DFT results

r2SCAN gives a neutral O vacancy in VMoO2 [R-3m] (O-rich) a formation energy of 2.43 eV.